Simulation summary

According to PBE, the (100) TiTaSi2 surface [Immm, #71] (t_film = 3.6 Å) (remark: doubtful) has an electronic DOS in a window of about ±0.2 eV centered on the Fermi energy of 0.975 states/eV per atom.